- BaPbSn2O6 (space group Pmm2), neutral Ba-on-Pb antisite, 40-atom cell, μ_i = μ_i(pure element): LDA (remark: doubtful: it includes the strain energy of another functional's geometry) formation enthalpy -4.37 eV
- rock-salt InSe (space group Fm-3m), W substituting for In, 1 in 16: r2SCAN+SOC (remark: doubtful) energy of substitution 1.86 eV
- Y4N2STe2 (space group C2/m), (110) surface, 11.1 Å thick: HSEsol+SOC (remark: doubtful: it includes the strain energy of another functional's geometry) surface energy per unit area 0.81 J/m^2
- MnPdTe (space group R3m): HSE largest local spin magnetic moment μ_spin 4.524 μ_B
- TaNbCN (space group P3m1): GGA-PBEsol (remark: without LO-TO splitting) highest-frequency Γ mode without LO–TO splitting 688 cm^-1
- Mg2PbF6 (space group P-31m), neutral Mg interstitial, 27-atom cell: DD-PBE0 theoretical largest spacing between adjacent energy levels near the Fermi level 4.671 eV, theoretical energy separation between the highest filled and lowest empty states 3.705 eV
- Sr3CaRu2O9 (space group P2_1/c), Ba at the Sr position (site 3 of 3), substitution level 1/12: HSE (remark: not the ground state) theoretical largest spacing between adjacent energy levels near the Fermi level 1.925 eV, theoretical energy separation between the highest filled and lowest empty states 1.925 eV, net spin magnetic moment per cell 24 μ_B, largest local spin magnetic moment μ_spin 2.130 μ_B
- Zr4Zn3Al (space group P4/mmm), neutral B interstitial, 32 atoms per supercell: r2SCAN+SOC electronic DOS in a window of about ±0.4 eV centered on the Fermi energy 0.601 states/eV per atom
- Pd7InSb2As2 (space group C2/m), (001) surface, 15.1 Å thick: r²SCAN mean nearest-neighbour distance 2.549 Å, geometric slab thickness excluding atomic radii 13.03 Å, shortest interatomic distance d_min 2.409 Å
- La3Ru2Sn7 (space group P2/m), Ga at the Sn position (site 2 of 4), substitution level 1/14: BEEF-vdW (remark: doubtful: it includes the strain energy of another functional's geometry) energy of substitution 0.09 eV
- MoW3Rh8 (space group Cm): HSE theoretical band gap 0.00 eV
- Hf2Nb2WC5 (space group R3m), N at the C position (next to 3 Hf and 3 W), substitution level 1/20: TM (remark: doubtful: it includes the strain energy of another functional's geometry) energy of substitution -1.19 eV